Simulation summary

Fr$_{2}$TlIn$_{3}$Cl$_{6}$ in Amm2, no. 38 by DFT (r2SCAN) => orientationally averaged electronic relative permittivity ε$_{r}$,∞ 3.543, direction-averaged n(0) 1.882